Computed values

r²SCAN run on Zr at the fcc Cu Σ19(331)[1-10] symmetric tilt grain boundary, one impurity atom per 1.11 nm² (remark: not checked against measurements) finished: segregation energy to the free surface, referenced to a substitutional solute in bulk Cu, most favourable site on either fracture surface (negative favours segregation) = -0.57 eV